r2SCAN run on Li2AuNpO6 [C2/m] finished: O 2p orbital occupancy per atom = 4.6, occupied O 2p band center relative to the valence band maximum = -2.77 eV
r2SCAN run on TiMoC2 [R-3m] finished: Ti 3d orbital occupancy per atom = 2.7, E_F-referenced center of mass of the occupied Ti 3d partial DOS = -4.02 eV, Mo 4d orbital occupancy per atom = 4.9, C 2p orbital occupancy per atom = 3.3, E_F-referenced center of mass of the occupied C 2p partial DOS = -4.44 eV
r2SCAN run on Al2AmCmO6 [Imm2] finished: Cm 6d orbital occupancy per atom = 1.2, mean energy of filled Cm 6d states referenced to the top of the valence band = -4.65 eV, Cm 5f orbital occupancy per atom = 7.1, mean energy of filled Cm 5f states referenced to the top of the valence band = -2.34 eV, O 2p orbital occupancy per atom = 5.0, occupied O 2p band center relative to the valence band maximum = -4.23 eV
r2SCAN run on YRu2Zn2C [P4/mmm] finished: Y 4d orbital occupancy per atom = 2.3, E_F-referenced center of mass of the occupied Y 4d partial DOS = -2.54 eV, Ru 4d orbital occupancy per atom = 7.3, E_F-referenced center of mass of the occupied Ru 4d partial DOS = -2.59 eV, Zn 3d orbital occupancy per atom = 9.9, E_F-referenced center of mass of the occupied Zn 3d partial DOS = -7.27 eV
r2SCAN run on Ba2Au2Al6Ge3 [I4mm] finished: Ba 5p orbital occupancy per atom = 5.9, E_F-referenced center of mass of the occupied Ba 5p partial DOS = -13.95 eV, Au 5d orbital occupancy per atom = 9.6, E_F-referenced center of mass of the occupied Au 5d partial DOS = -5.93 eV, Al 3p orbital occupancy per atom = 2.1, E_F-referenced center of mass of the occupied Al 3p partial DOS = -4.18 eV
r2SCAN+rVV10 run on RbPdPS4 [I4/mcm] finished: Rb 4p orbital occupancy per atom = 6.0, occupied Rb 4p band center relative to the valence band maximum = -10.17 eV, Pd 4d orbital occupancy per atom = 8.9, occupied Pd 4d band center relative to the valence band maximum = -2.03 eV, P 3p orbital occupancy per atom = 2.8, S 3p orbital occupancy per atom = 4.6
r2SCAN+rVV10 run on C10H10ClFN2OS [P-1] finished: F 2p orbital occupancy per atom = 5.3, occupied F 2p band center relative to the valence band maximum = -6.03 eV
r2SCAN run on CsOsRhP2 [I-4m2] finished: P 3p orbital occupancy per atom = 3.6, E_F-referenced center of mass of the occupied P 3p partial DOS = -4.10 eV
r2SCAN+rVV10 run on ordered Mg0.5Hg0.5Te [Pmn2_1] finished: Hg 5d orbital occupancy per atom = 10, occupied Hg 5d band center relative to the valence band maximum = -6.69 eV, Te 5s orbital occupancy per atom = 1.9, occupied Te 5s band center relative to the valence band maximum = -10.87 eV, Te 5p orbital occupancy per atom = 5.1, occupied Te 5p band center relative to the valence band maximum = -2.03 eV
r2SCAN run on Sr2MgAu3Sn4 [P-4m2] finished: Au 5d orbital occupancy per atom = 9.7, E_F-referenced center of mass of the occupied Au 5d partial DOS = -4.93 eV, Sn 5s orbital occupancy per atom = 1.6, E_F-referenced center of mass of the occupied Sn 5s partial DOS = -7.36 eV, Sn 5p orbital occupancy per atom = 3.4, E_F-referenced center of mass of the occupied Sn 5p partial DOS = -2.70 eV
r2SCAN run on Rh4GeSi3 [Pm] finished: Rh 4d orbital occupancy per atom = 8.4, E_F-referenced center of mass of the occupied Rh 4d partial DOS = -3.20 eV, Ge 4s orbital occupancy per atom = 1.4, E_F-referenced center of mass of the occupied Ge 4s partial DOS = -9.29 eV, Ge 4p orbital occupancy per atom = 2.6, E_F-referenced center of mass of the occupied Ge 4p partial DOS = -4.18 eV
r2SCAN run on EuB2Se4 [I422] finished: Eu 5d orbital occupancy per atom = 1.2, Eu 4f orbital occupancy per atom = 7.0, occupied Eu 4f band center relative to the valence band maximum = -0.11 eV, B 2p orbital occupancy per atom = 2.3, Se 4p orbital occupancy per atom = 4.3, occupied Se 4p band center relative to the valence band maximum = -4.33 eV
r2SCAN+U run on Ba6ZnMn2Cl6F12 [P-3] finished: Ba 5p orbital occupancy per atom = 6.0, occupied Ba 5p band center relative to the valence band maximum = -10.74 eV, Zn 3d orbital occupancy per atom = 10, occupied Zn 3d band center relative to the valence band maximum = -5.76 eV, Mn 3d orbital occupancy per atom = 5.1, occupied Mn 3d band center relative to the valence band maximum = -1.47 eV
r2SCAN+U run on TiVO4 [C2/m] finished: Ti 3d orbital occupancy per atom = 1.9, occupied Ti 3d band center relative to the valence band maximum = -4.93 eV, V 3d orbital occupancy per atom = 2.9, occupied V 3d band center relative to the valence band maximum = -3.83 eV, O 2p orbital occupancy per atom = 4.9, occupied O 2p band center relative to the valence band maximum = -4.15 eV
r2SCAN run on SrZnSn [P6_3/mmc] finished: Zn 3d orbital occupancy per atom = 10, E_F-referenced center of mass of the occupied Zn 3d partial DOS = -7.83 eV, Sn 5s orbital occupancy per atom = 1.7, E_F-referenced center of mass of the occupied Sn 5s partial DOS = -7.66 eV, Sn 5p orbital occupancy per atom = 4.3, E_F-referenced center of mass of the occupied Sn 5p partial DOS = -2.17 eV
r2SCAN run on ScSnNbO6 [P4_2nm] finished: Sc 3d orbital occupancy per atom = 1.1, occupied Sc 3d band center relative to the valence band maximum = -2.90 eV, Sn 5s orbital occupancy per atom = 0.6, occupied Sn 5s band center relative to the valence band maximum = -6.67 eV, Sn 5p orbital occupancy per atom = 0.8, occupied Sn 5p band center relative to the valence band maximum = -4.25 eV
r2SCAN+rVV10 run on RbAg2Sc3Te6 [C2/m] finished: Te 5s orbital occupancy per atom = 1.8, occupied Te 5s band center relative to the valence band maximum = -11.13 eV, Te 5p orbital occupancy per atom = 4.7, occupied Te 5p band center relative to the valence band maximum = -2.60 eV
r2SCAN+rVV10 run on CH3KN2O [Pbca] finished: K 3p orbital occupancy per atom = 6.0, occupied K 3p band center relative to the valence band maximum = -11.90 eV, C 2p orbital occupancy per atom = 1.7, occupied C 2p band center relative to the valence band maximum = -5.61 eV, O 2p orbital occupancy per atom = 4.8, occupied O 2p band center relative to the valence band maximum = -2.63 eV
r2SCAN run on Ba2Pt6ZnSn [C2/m] finished: Ba 5p orbital occupancy per atom = 6.0, E_F-referenced center of mass of the occupied Ba 5p partial DOS = -13.05 eV, Pt 5d orbital occupancy per atom = 9.2, E_F-referenced center of mass of the occupied Pt 5d partial DOS = -2.73 eV, Zn 3d orbital occupancy per atom = 10, E_F-referenced center of mass of the occupied Zn 3d partial DOS = -7.00 eV
r2SCAN run on TaNbNi [Fddd] finished: Ta 5d orbital occupancy per atom = 4.0, E_F-referenced center of mass of the occupied Ta 5d partial DOS = -2.14 eV, Nb 4d orbital occupancy per atom = 4.3, E_F-referenced center of mass of the occupied Nb 4d partial DOS = -2.11 eV, Ni 3d orbital occupancy per atom = 8.7, E_F-referenced center of mass of the occupied Ni 3d partial DOS = -2.78 eV
r2SCAN run on Hf2CuGe4 [Cmcm] finished: Hf 5d orbital occupancy per atom = 3.3, E_F-referenced center of mass of the occupied Hf 5d partial DOS = -2.85 eV, Cu 3d orbital occupancy per atom = 9.7, E_F-referenced center of mass of the occupied Cu 3d partial DOS = -3.42 eV, Ge 4s orbital occupancy per atom = 1.3, E_F-referenced center of mass of the occupied Ge 4s partial DOS = -8.96 eV
r2SCAN+U run on CsLiPuBr5 [C2/c] finished: Cs 5p orbital occupancy per atom = 6.0, occupied Cs 5p band center relative to the valence band maximum = -7.26 eV, Pu 6d orbital occupancy per atom = 1.8, Pu 5f orbital occupancy per atom = 5.2, occupied Pu 5f band center relative to the valence band maximum = -0.66 eV, Br 4p orbital occupancy per atom = 5.5
r2SCAN run on Ni6ZnB2 [Immm] finished: Ni 3d orbital occupancy per atom = 8.9, E_F-referenced center of mass of the occupied Ni 3d partial DOS = -2.12 eV, Zn 3d orbital occupancy per atom = 9.9, E_F-referenced center of mass of the occupied Zn 3d partial DOS = -7.56 eV, B 2p orbital occupancy per atom = 2.8, E_F-referenced center of mass of the occupied B 2p partial DOS = -5.34 eV
r2SCAN+rVV10 run on SrRhBi2 [Immm] finished: Rh 4d orbital occupancy per atom = 8.6, E_F-referenced center of mass of the occupied Rh 4d partial DOS = -2.29 eV, Bi 6s orbital occupancy per atom = 1.8, E_F-referenced center of mass of the occupied Bi 6s partial DOS = -11.24 eV, Bi 6p orbital occupancy per atom = 3.6, E_F-referenced center of mass of the occupied Bi 6p partial DOS = -3.02 eV